Calculated properties

## H abstraction from N2H4* forming NH2NH* and H* on Ru(10-15) functionalized with 1.8 acac per nm², 1.69 nm² cell, acac: acetylacetonate
harmonic transition-state theory on RPBE//rev-vdW-DF2 results
remark: any barrier to entering the layer is left out
log10 of the probability of reaction per impinging gas molecule at 300 °C, provided the layer does not block it: -1.4